r²SCAN run on orthorhombic TiTaMo4 in #65 finished: heat of formation = -0.17 eV/atom
r2SCAN+U run on rhombohedral Ba2ThN2 in #166 finished: heat of formation = -1.08 eV/atom
r2SCAN+rVV10 run on MgZn2TeSe2 in I-4m2 finished: heat of formation = -0.91 eV/atom
r²SCAN run on Cu2TiO3 in C2/m finished: heat of formation = -1.84 eV/atom
r²SCAN run on KSc5Ir4Au2 in P4/mmm finished: heat of formation = -0.93 eV/atom
HSEsol run on trigonal CaAl2C2 in #164 finished: heat of formation = -0.30 eV/atom
r2SCAN+rVV10 run on Cs2SrSb4O12 in R-3 finished: heat of formation = -1.94 eV/atom
r²SCAN run on hexagonal K2Nb6P3S6 in #189 finished: heat of formation = -1.32 eV/atom